tetragonal Pb₆CdSe₇ (I4/mmm)
functional: PBEsol
remark: without LO-TO splitting
maximum zone-center phonon frequency (no LO-TO splitting): 174 1/cm

tetragonal ScTaP₂ (I4₁/amd)
functional: PET-OMAD-S (machine-learned potential)
lowest zone-centre optic mode frequency (negative when imaginary): -84.82 1/cm

YIr (P63/mmc), on the lattice of LaIr
functional: PBEsol
avg. Fermi velocity vF: 3.039 10⁵ m/s

monoclinic Pb₂HgSn₃Se₆ (C2/m)
functional: PBEsol
cell volume per atom: 26.6 Å3/atom

trigonal ZrSnPtS₆ (P3m1)
functional: PET-OMAD-S+D3(BJ) (machine-learned potential)
remark: doubtful: it relaxed to a cell whose proportions differ from the given one's by over 8%
elastic stiffness c44: 23.64 GPa
Poisson's ratio from the Hill-averaged bulk and shear moduli: 0.254

W2Mo4RuRh (Pmmm)
functional: PET-OMAD-S (machine-learned potential)
lowest zone-centre optic mode frequency (negative when imaginary): 85.72 1/cm

tetragonal Cd₄ZnTe₅ (I4̄m2)
functional: LC-ωPBE
calculated lowest direct band-gap energy E_dir: 6.195 eV
arithmetic mean of the Voigt and Reuss shear moduli: 19.08 GPa
Young's modulus E in the Hill approximation: 50.93 GPa
elastic stiffness c11: 80.74 GPa
elastic stiffness c12: 28.51 GPa
elastic stiffness c13: 43.40 GPa
observed: Cd0.8Zn0.2Te (alloy, F-43m): optical gap = 1.57 eV (300 K, transmission cut-on energy, optical transmission)

rhombohedral ZnSiS₃ (R3̄)
functional: HSE06+D3
remark: without LO-TO splitting
maximum zone-center phonon frequency (no LO-TO splitting): 499 1/cm

tetragonal BaYSe₂F (P4/mmm)
functional: LDA
conduction-band effective mass: 0.32 m_0

hexagonal zirconium monoarsenide (P6₃mc)
functional: SevenNet-0 (machine-learned potential)
remark: doubtful: it relaxed to a cell whose proportions differ from the given one's by over 8%
E_f: -0.42 eV per atom

trigonal Cd₂MnCl₆ (P3̄1m)
functional: r²SCAN+rVV10
cell volume per atom: 24.0 Å3/atom

tetragonal LiKPdH₂ (I4mm)
functional: PET-OMAD-S (machine-learned potential)
B0: 25 GPa